Computed values

amorphous HfO2 with 6.7 F per nm², surface Hf atom (bonded to 5 O and F, and to F of the adsorbate; 3.2 Å below the adsorbate-free surface's top heavy atom; one of 2 alike) beside reacted XeF2 (split into Xe (with no bond to the surface) and 2 × F (on Hf)), coverage 0.84 per nm² | PBEsol ΔSCF on r²SCAN+rVV10 geometries (remark: its lab check passed, but had no case like this; one small patch, and a learned potential made the glass; the surface is metastable, as it has a lower form; other products may be lower; less sure for a transition metal in a compound) | Hf 4f7/2 binding energy shift relative to the substrate peak 0.39 eV